compound & space group & system & method & remark & result \\
\hline
nickel monoaluminide (NiAl) & Pm-3m, cubic & free-standing 1.82 nm thick (110) film, 9 atomic layers, with 8.6 N atoms/nm² adsorbed in an ordered layer on the top face & r2SCAN meta-GGA & the adsorbed layer is unstable against desorbing as molecules & relaxed interlayer distance between layers 1 and 2 from the top 2.107 Å; relaxed interlayer distance between layers 2 and 3 from the top 2.031 Å; relaxed interlayer distance between layers 3 and 4 from the top 2.020 Å \\
molybdenum phosphide (MoP) & P-6m2, hexagonal & free-standing 1.11 nm thick (0001) film, 7 atomic layers, both faces Mo-terminated, with 5.5 F atoms/nm² adsorbed in an ordered layer on the top face & r2SCAN meta-GGA & magnetic here, unlike the bulk, perhaps spuriously & relaxed interlayer distance between layers 1 and 2 from the top 1.423 Å; relaxed interlayer distance between layers 2 and 3 from the top 1.667 Å; relaxed interlayer distance between layers 3 and 4 from the top 1.604 Å \\
molybdenum (Mo) & Im-3m, cubic & free-standing 0.89 nm thick (110) film, 4 atomic layers & r2SCAN meta-GGA & - & relaxed interlayer distance between layers 1 and 2 from the top 2.140 Å; relaxed interlayer distance between layers 2 and 3 from the top 2.249 Å; relaxed interlayer distance between layers 3 and 4 from the top 2.140 Å \\
scandium trialuminide (Al3Sc) & Pm-3m, cubic & free-standing 0.72 nm thick (110) film, 5 atomic layers, both faces Al-terminated, with 4.2 N atoms/nm² adsorbed in an ordered layer on the top face & r2SCAN meta-GGA & - & relaxed interlayer distance between layers 1 and 2 from the top 1.330 Å; relaxed interlayer distance between layers 2 and 3 from the top 1.582 Å; relaxed interlayer distance between layers 3 and 4 from the top 1.531 Å \\
rhodium (Rh) & Fm-3m, cubic & free-standing 0.76 nm thick (100) film, 4 atomic layers, with 6.9 N atoms/nm² adsorbed in an ordered layer on the top face & r2SCAN meta-GGA & - & relaxed interlayer distance between layers 1 and 2 from the top 2.023 Å; relaxed interlayer distance between layers 2 and 3 from the top 1.859 Å; relaxed interlayer distance between layers 3 and 4 from the top 1.827 Å \\
ruthenium aluminide (RuAl) & Pm-3m, cubic & free-standing 0.75 nm thick (100) film, 5 atomic layers, both faces Al-terminated & r2SCAN meta-GGA & - & relaxed interlayer distance between layers 1 and 2 from the top 1.232 Å; relaxed interlayer distance between layers 2 and 3 from the top 1.549 Å; relaxed interlayer distance between layers 3 and 4 from the top 1.549 Å \\
ruthenium (Ru) & P6_3/mmc, hexagonal & free-standing 0.64 nm thick (0001) film, 3 atomic layers, with 7.9 F atoms/nm² adsorbed in an ordered layer on the top face & r2SCAN meta-GGA & - & relaxed interlayer distance between layers 1 and 2 from the top 2.037 Å; relaxed interlayer distance between layers 2 and 3 from the top 2.073 Å \\
copper (Cu) & Fm-3m, cubic & free-standing 1.24 nm thick (111) film, 6 atomic layers, with 9 F atoms/nm² adsorbed in an ordered layer on the top face & r2SCAN meta-GGA & - & relaxed interlayer distance between layers 1 and 2 from the top 2.043 Å; relaxed interlayer distance between layers 2 and 3 from the top 2.075 Å; relaxed interlayer distance between layers 3 and 4 from the top 2.074 Å \\
Pt & Fm-3m & free-standing 1.76 nm thick (100) film, 9 atomic layers & GGA-PBEsol & - & relaxed interlayer distance between layers 1 and 2 from the top 1.903 Å; relaxed interlayer distance between layers 2 and 3 from the top 1.943 Å; relaxed interlayer distance between layers 3 and 4 from the top 1.956 Å \\
IrAl & Pm-3m, cubic & free-standing 2.33 nm thick (110) film, 11 atomic layers & r2SCAN meta-GGA & - & relaxed interlayer distance between layers 1 and 2 from the top 2.145 Å; relaxed interlayer distance between layers 2 and 3 from the top 2.113 Å; relaxed interlayer distance between layers 3 and 4 from the top 2.115 Å \\
copper dialuminide (CuAl2) & I4/mcm, tetragonal & free-standing 0.37 nm thick (101) film, 6 atomic layers, both faces Al-terminated and cut 0.34 Å above the next Cu layer & r2SCAN meta-GGA & - & relaxed interlayer distance between layers 1 and 2 from the top 0.164 Å; relaxed interlayer distance between layers 2 and 3 from the top 0.364 Å; relaxed interlayer distance between layers 3 and 4 from the top 1.232 Å \\
tantalum (Ta) & Im-3m, cubic & free-standing 1.15 nm thick (111) film, 12 atomic layers & r2SCAN meta-GGA & magnetic here, unlike the bulk, perhaps spuriously & relaxed interlayer distance between layers 1 and 2 from the top 0.712 Å; relaxed interlayer distance between layers 2 and 3 from the top 0.787 Å; relaxed interlayer distance between layers 3 and 4 from the top 1.121 Å \\